Al$_3$MnSc$_3$Si$_2$ in P31m, Si$_{Al}^{×}$, 27-atom supercell, elemental reference states by DFT-LDA (remark: not the ground state; doubtful: it includes the strain energy of another functional's geometry) → defect formation energy -0.16 eV
Ir$_{13}$Fe$_3$ in Amm2, V$_{Ir}^{×}$ (site 2 of 7), 32-atom simulation cell, Ir-rich chemical potentials by hybrid DFT (HSE06) (remark: doubtful: it includes the strain energy of another functional's geometry) → defect formation energy 2.57 eV
SnYMg$_2$N in P4/mmm, Sn$_{Mg}^{×}$, 30-atom supercell, elemental reference states by DFT-LDA (remark: doubtful: it includes the strain energy of another functional's geometry) → defect formation energy 1.99 eV
TiLi$_2$Cs$_2$O$_4$ in P$\bar{1}$, V$_{O}^{×}$ (site 2 of 4), 36-atom supercell, elemental reference states by SevenNet-l3i5 (machine-learned potential) → defect formation energy 5.55 eV
ordered Mg$_{0.4}$Cd$_{0.6}$Se$_{0.4}$Te$_{0.6}$ in Cm, V$_{Mg}^{×}$ (next to 3 Se and 1 Te), 30-atom supercell, elemental reference states by DFT (r2SCAN) → defect formation energy 4.67 eV
FeCr$_3$Mo$_2$ in R$\bar{3}$m, Cr$_{Fe}^{×}$, 24-atom supercell, elemental reference states by hybrid DFT (HSE06) (remark: doubtful: it includes the strain energy of another functional's geometry) → defect formation energy -0.17 eV
CaMgSc2Zn4 in R-3m, neutral Sc-on-Zn antisite (next to 3 Ca, 1 Mg, 4 Sc and 6 Zn), 32-atom cell, from the pure elements by hybrid DFT (HSE06) (remark: doubtful: it includes the strain energy of another functional's geometry) → defect formation energy 1.55 eV
SnPb$_3$S$_3$Se in R3m, S$_{Se}^{×}$, 32-atom supercell, elemental reference states by r²SCAN+rVV10 (remark: doubtful: the cells may differ in a second way, such as a distortion that only some of them made, so their differences needn't come from the stated change) → defect formation energy -0.13 eV
ScIn6GaN8 in C2/m, neutral N vacancy (site 4 of 4), 32-atom cell, from the pure elements by DFT (r2SCAN) (remark: doubtful) → defect formation energy 1.96 eV
RuLu$_6$O$_{12}$ in R$\bar{3}$, F$_{i}^{×}$, 38-atom supercell, elemental reference states by DFT (r2SCAN) (remark: doubtful: a reported test of magnetic order or of stability may not show what is said of it) → defect formation energy -1.74 eV
Y$_4$SiSeS$_2$ in P2/m, V$_{Se}^{×}$, 32-atom supercell, elemental reference states by hybrid DFT (HSE06) (remark: doubtful: it includes the strain energy of another functional's geometry) → defect formation energy 4.39 eV
SnMnSb$_2$O$_8$ in Cmmm, Sn$_{Sb}^{×}$, 24-atom supercell, elemental reference states by DFT (PBEsol) (remark: not the ground state) → defect formation energy -1.28 eV
AgNi$_4$La$_2$P$_3$ in P$\bar{4}$m2, V$_{Ni}^{×}$ (site 1 of 3), 30-atom supercell, elemental reference states by hybrid DFT (HSE06) (remark: doubtful: it includes the strain energy of another functional's geometry) → defect formation energy 0.77 eV
BiSc$_4$Sb$_2$ in I$\bar{4}$2d, V$_{Sb}^{×}$, 28-atom supercell, elemental reference states by PET-OMAD-S (machine-learned potential) → defect formation energy 3.73 eV
Cd$_6$SSe$_5$ in P31m, S$_{Se}^{×}$ (site 1 of 2), 36-atom supercell, elemental reference states by hybrid DFT (HSE06) → defect formation energy -0.02 eV
ordered In$_{0.25}$Ga$_{0.75}$S in R3m, V$_{S}^{×}$ (site 1 of 4), 32-atom supercell, elemental reference states by rVV10 → defect formation energy 3.10 eV